First-principles data

amorphous Al2O3 with 7.2 OH/nm², reaction [C8H17S]* + MoO2Cl2 → Cl* + [C8H17S]MoO2Cl at a full inhibitor layer of 1-octanethiol (bound by OctSH + OH* → C8H17S* + H2O; 4.5 per nm²), surface cell area 1.11 nm² by r2SCAN+rVV10 (remark: one patch of a glass that a learned potential made; the slab has a lower form) -> partial charge of the reacting Al atom at the transition state from Bader analysis 2.55 e, partial charge of the reacting S atom at the transition state from Bader analysis -0.61 e, partial charge of the reacting Mo atom at the transition state from Bader analysis 2.40 e, partial charge of the reacting Cl atom at the transition state from Bader analysis -0.66 e